Simulation summary

Compound  Space group  Functional  Bulk modulus [GPa]
SnPdSc  #190  r2SCAN  114
In₃Mg₅  #69  r2SCAN  46
PtNi₇Si₈  #2  r2SCAN  182
AlHf₃C  #63  r2SCAN  151
AlIn₂P₃  #44  r2SCAN+rVV10  77
PaAu3  Fm-3m  r2SCAN  133
orthorhombic calcium bismuth tantalate  -  r2SCAN  83
Al₆NbZr  #123  r2SCAN  122